Simulation summary

## rhombohedral GaRu4Nb3 (space group R-3m, #166)
DFT (r2SCAN) results
Nb 4d PDOS per atom integrated over occupied states: 4.0
Nb 4d-band center vs. E_F (occupied states): -3.64 eV
Ru 4d PDOS per atom integrated over occupied states: 7.3
Ru 4d-band center vs. E_F (occupied states): -3.46 eV
Ga 4s PDOS per atom integrated over occupied states: 1.1
Ga 4s-band center vs. E_F (occupied states): -7.95 eV

## tetragonal Pd2HfLa (space group P4/mmm, #123)
DFT (r2SCAN) results
DOS at the Fermi level: 0.73 per eV per atom

## hexagonal AlNiHo (space group P-62m, #189)
DFT (r2SCAN) results
volume: 17.6 Å³/atom

## monoclinic ZnMo2Ti6 (space group C2/m, #12)
DFT (r2SCAN) results
DOS at the Fermi level: 0.86 per eV per atom